Calculated properties

Within r²SCAN + spin-orbit coupling, negative charge carriers (e⁻) in rhombohedral K₄ZnP₂ (potassium zinc phosphide) (#166) is found to have a maximum PF/τ at 900 K with a Seebeck coefficient of at least 100 μV/K in magnitude of 12 ×10¹⁰ W/(m K² s).
Free holes in orthorhombic BaHfF₆ (barium hafnium fluoride) (#67) was studied in HSE06 + spin-orbit coupling, where its maximum PF/τ at room temperature equals 12 ×10¹⁰ W/(m K² s), its maximum PF/τ at 600 K equals 20 ×10¹⁰ W/(m K² s) and its maximum PF/τ at 900 K equals 21 ×10¹⁰ W/(m K² s).
Free holes in orthorhombic CdSiAsP (#24) was studied in HSE06 + spin-orbit coupling, where its maximum PF/τ at room temperature with a Seebeck coefficient of at least 100 μV/K in magnitude equals 14 ×10¹⁰ W/(m K² s).
Within HSE06 + spin-orbit coupling, free holes in orthorhombic ZnPdPt₂O₆ (zinc palladium platinum oxide) (#65) is found to have a maximum PF/τ at room temperature of 20 ×10¹⁰ W/(m K² s), a maximum PF/τ at 600 K of 36 ×10¹⁰ W/(m K² s) and a maximum PF/τ at 900 K of 46 ×10¹⁰ W/(m K² s).
Within r²SCAN + spin-orbit coupling, negative charge carriers (e⁻) in monoclinic Sr₂Cu₂S₃ (strontium copper sulfide) (#12) (remark: The undoped crystal's own electrons and holes change the coefficient by 10 μV/K or more up to 10¹⁸ per cm³ at 900 K, and the second set's often at heavier doping and lower temperature too. Those values hang on the gap, and on giving electrons and holes the same relaxation time. r2SCAN usually makes a gap too narrow. HSE06 gives these bands a gap of 1.84 eV) is found to have a maximum PF/τ at room temperature of 7.0 ×10¹⁰ W/(m K² s), a maximum PF/τ at 600 K of 19 ×10¹⁰ W/(m K² s) and a maximum PF/τ at 900 K of 30 ×10¹⁰ W/(m K² s).
Negative charge carriers (e⁻) in orthorhombic BaLa₂Ti₃O₁₀ (barium lanthanum titanium oxide) (#63) was studied in HSE06 + spin-orbit coupling, where its maximum PF/τ at room temperature equals 4.1 ×10¹⁰ W/(m K² s), its maximum PF/τ at 600 K equals 7.9 ×10¹⁰ W/(m K² s) and its maximum PF/τ at 900 K equals 12 ×10¹⁰ W/(m K² s).
Within HSE06 + spin-orbit coupling, holes in CsZn2HP2O8 (Cmce) (remark: The holes are so heavy that they may hop rather than move in bands, which the calculation assumes) is found to have a maximum PF/τ at room temperature of 9.0 ×10¹⁰ W/(m K² s), a maximum PF/τ at 600 K of 11 ×10¹⁰ W/(m K² s) and a maximum PF/τ at 900 K of 10 ×10¹⁰ W/(m K² s).
Within r²SCAN + spin-orbit coupling, electrons in NaAl(CO3)(OH)2 (Imma) is found to have a maximum PF/τ at room temperature with a Seebeck coefficient of at least 100 μV/K in magnitude of 3.2 ×10¹⁰ W/(m K² s) and a maximum PF/τ at 600 K with a Seebeck coefficient of at least 100 μV/K in magnitude of 14 ×10¹⁰ W/(m K² s).
Holes in InGa2As3 (Cc) was studied in r²SCAN + spin-orbit coupling (remark: The undoped crystal's own electrons and holes change the coefficient by 10 μV/K or more up to 10¹⁸ per cm³ at 900 K, and the second set's often at heavier doping and lower temperature too. Those values hang on the gap, and on giving electrons and holes the same relaxation time. r2SCAN usually makes a gap too narrow. HSE06 gives these bands a gap of 0.91 eV), where its maximum PF/τ at room temperature with a Seebeck coefficient of at least 100 μV/K in magnitude equals 6.0 ×10¹⁰ W/(m K² s) and its maximum PF/τ at 600 K with a Seebeck coefficient of at least 100 μV/K in magnitude equals 26 ×10¹⁰ W/(m K² s).
Within r²SCAN + spin-orbit coupling, negative charge carriers (e⁻) in monoclinic Mg₃SeS₂ (#9) is found to have a maximum PF/τ at room temperature with a Seebeck coefficient of at least 100 μV/K in magnitude of 2.1 ×10¹⁰ W/(m K² s) and a maximum PF/τ at 600 K with a Seebeck coefficient of at least 100 μV/K in magnitude of 21 ×10¹⁰ W/(m K² s).
Negative charge carriers (e⁻) in orthorhombic Sr₃BiAs (strontium bismuth arsenide) (#59) was studied in r²SCAN + spin-orbit coupling (remark: The undoped crystal's own electrons and holes change the coefficient by 10 μV/K or more up to 10¹⁸ per cm³ at 900 K, and the second set's often at heavier doping and lower temperature too. Those values hang on the gap, and on giving electrons and holes the same relaxation time. r2SCAN usually makes a gap too narrow. HSE06 gives these bands a gap of 0.89 eV), where its maximum PF/τ at room temperature with a Seebeck coefficient of at least 100 μV/K in magnitude equals 15 ×10¹⁰ W/(m K² s).
Within r²SCAN + spin-orbit coupling, holes in PbPdO2 (Imma) (remark: The undoped crystal's own electrons and holes change the coefficient by 10 μV/K or more up to 10¹⁹ per cm³ at 300 K, up to 10²⁰ at 600 K and up to 10²⁰ at 900 K, and the second set's often at heavier doping and lower temperature too. Those values hang on the overlap, and on giving electrons and holes the same relaxation time. r2SCAN can close a real gap. HSE06 gives these bands a gap of 0.94 eV) is found to have a maximum PF/τ at 900 K with a Seebeck coefficient of at least 100 μV/K in magnitude of 11 ×10¹⁰ W/(m K² s).
Within r²SCAN + spin-orbit coupling, negative charge carriers (e⁻) in orthorhombic ordered Rb₀.₅Li₀.₅NH₂ (#62) is found to have a maximum PF/τ at room temperature of 2.8 ×10¹⁰ W/(m K² s), a maximum PF/τ at 600 K of 8.1 ×10¹⁰ W/(m K² s) and a maximum PF/τ at 900 K of 14 ×10¹⁰ W/(m K² s).
Free holes in monoclinic La₂AgP₂O (#12) was studied in r²SCAN + spin-orbit coupling (remark: The undoped crystal's own electrons and holes change the coefficient by 10 μV/K or more up to 10¹⁹ per cm³ at 600 K and up to 10²⁰ at 900 K, and the second set's often at heavier doping and lower temperature too. Those values hang on the gap, and on giving electrons and holes the same relaxation time. r2SCAN usually makes a gap too narrow. HSE06 gives these bands a gap of 0.57 eV), where its maximum PF/τ at room temperature equals 6.6 ×10¹⁰ W/(m K² s), its maximum PF/τ at 600 K equals 15 ×10¹⁰ W/(m K² s) and its maximum PF/τ at 900 K equals 23 ×10¹⁰ W/(m K² s).
Holes in Ag2HgSiTeSe3 (Cm) was studied in r²SCAN + spin-orbit coupling (remark: The undoped crystal's own electrons and holes change the coefficient by 10 μV/K or more up to 10¹⁹ per cm³ at 600 K and up to 10²⁰ at 900 K, and the second set's often at heavier doping and lower temperature too. Those values, of which some even have their sign reversed, hang on the gap, and on giving electrons and holes the same relaxation time. r2SCAN usually makes a gap too narrow. HSE06 gives these bands a gap of 0.81 eV), where its maximum PF/τ at room temperature equals 16 ×10¹⁰ W/(m K² s), its maximum PF/τ at 600 K equals 31 ×10¹⁰ W/(m K² s) and its maximum PF/τ at 900 K equals 42 ×10¹⁰ W/(m K² s).
Within r²SCAN + spin-orbit coupling, holes in MgZnO2 (P3m1) is found to have a maximum PF/τ at room temperature of 18 ×10¹⁰ W/(m K² s), a maximum PF/τ at 600 K of 46 ×10¹⁰ W/(m K² s) and a maximum PF/τ at 900 K of 67 ×10¹⁰ W/(m K² s).